Simulation summary

α-aluminium oxide in R-3c, no. 167, N on the O site adjacent to N on the O site, charge +2, spin 1, about C1 symmetry, nucleus: Al with 5 O at 1.84 to 1.97 Å and 1 N at 2.05 Å, 2.05 Å from the atom with the most spin by r2SCAN on HSE06 geometries => ²⁷Al quadrupolar coupling constant 4.09 MHz, N↑ − N↓ in the atom's Voronoi cell 0.032 electrons